Simulation summary

Crystal, Symmetry, System, Functional, Median free path of the heat carriers [nm], κ-weighted median phonon speed [km/s], Median lifetime of the phonons responsible for heat conduction [ps]
BaGaAlSe4, P4/nbm, at 600 K, r²SCAN+rVV10, 10, 1.8, 5.8
YSc2N3, #164, T/K = 600, r2SCAN, 15, 4.4, 3.7
indium niobate, #30, T/K = 600, r2SCAN, 16, 3.0, 4.8
MgTe6O13, #148, T/K = 300, r2SCAN, 40, 2.3, 14
K3GaO3, #12, T/K = 300, r2SCAN, 7.9, 2.5, 2.7
1T-platinum ditelluride, -, T/K = 300, r²SCAN+rVV10, 45, 1.9, 21
silicon carbide, #156, T/K = 600, r2SCAN, 140, 6.9, 19
BaCoV2O8, #147, T/K = 300, r²SCAN+U, 9.5, 2.4, 4.3
NiSi(BO3)2, #148, T/K = 600, r²SCAN+U, 20, 5.1, 3.4
2H-WS2, P63/mmc, at 600 K, r²SCAN+rVV10, 160, 3.0, 30
In2CrVO6, #146, T/K = 300, r²SCAN+U, 76, 3.3, 18
BaYAgTe2Se, Cmcm, at 300 K, r²SCAN+rVV10, 28, 1.7, 16
Zn2ScSbO6, #146, T/K = 300, r2SCAN, 43, 3.4, 10
AgCrHfS4, Imma, at 300 K, r2SCAN, 41, 2.2, 21
double perovskite strontium nickel molybdate, #87, T/K = 300, r²SCAN+U, 2.8, 2.4, 1.4
Ge3O4, #135, T/K = 300, r2SCAN, 82, 2.9, 27
CuCr4GeS8, F-43m, at 600 K, r2SCAN, 23, 3.0, 7.7
AgCrSnSe4, Imma, at 600 K, r2SCAN, 37, 1.9, 15
NiCoMnF6, P42nm, at 300 K, r²SCAN+U, 20, 2.8, 6.1
zirconium dodecaboride, #225, T/K = 300, r2SCAN, 7.2, 6.2, 1.3
La6MnSn2S14, #143, T/K = 300, r2SCAN, 48, 2.5, 14
Ba2La4CuPtO10, #65, T/K = 600, r2SCAN, 4.4, 2.4, 2.3
CaBi2O6, P42/mnm, at 600 K, r2SCAN, 24, 2.6, 7.6
SrGeF, #166, T/K = 300, r2SCAN, 23, 2.4, 9.3
GdRuO4, #2, T/K = 300, r2SCAN, 30, 2.7, 10
La3Si2O8Cl, #15, T/K = 600, r2SCAN, 2.0, 2.2, 1.1
Mg3ZnO4, #65, T/K = 300, r2SCAN, 67, 5.0, 11
hexagonal ZnIn2S4, P-3m1, at 300 K, r²SCAN+rVV10, 29, 2.1, 13
LiBaAs, P-6m2, at 600 K, r²SCAN+rVV10, 9.4, 2.1, 4.4
Sr6YGa(BO3)6, #148, T/K = 600, r2SCAN, 9.8, 2.9, 2.5
La2O2(O2), C2/m, at 300 K, r2SCAN, 32, 2.8, 12
rhombohedral Mn5Al8, -, T/K = 300, r2SCAN, 36, 3.7, 8.5